Hf3 Pd5 (P4/mmm, No. 123) by r2SCAN+rVV10 => energy of formation -0.81 eV/atom
Zr2NbGe2 (P4/mbm) by r2SCAN meta-GGA => width of the hyperbolic range of photon energy 0.00 eV, chroma C* 3, lightness L* 73, redness a* 3, yellowness b* 1, least plasma energy over polarisations 3.26 eV
N6 Y8 Zr1 (R3̄, No. 148) by r2SCAN meta-GGA => net moment 0.00 μB/atom
indium monosulfide (Pnnm, No. 58) by r2SCAN meta-GGA => hole mass in the heaviest direction 1.21 mₑ, holes' distance to the next band at their edge 0.85 eV, holes' least distance to the next band, among the states near their edge 0.51 eV, distance from the holes' edge to the other spin's 0.00 eV
Li7 Mg2 (P3̄m1, No. 164) by r2SCAN meta-GGA => energy of formation -0.02 eV/atom
Ag2 Be1 Sn1 Te4 (I4̄2m, No. 121) by r2SCAN meta-GGA => free path beyond which half of the heat is carried at 300 K by the Boltzmann equation in r2SCAN 58.2 nm, share of the heat-carrying phonons' scattering that is by four-phonon collisions at 300 K by the Boltzmann equation in r2SCAN 23.6 %
Ni2 O8 Sr1 V2 (I4₁cd, No. 110) by r2SCAN+U => shear modulus 52 GPa, Young's modulus 132 GPa
Na2HfWO6 (R-3) by HSE06 hybrid DFT => computed least direct gap 3.91 eV, computed band gap with spin-orbit coupling 3.78 eV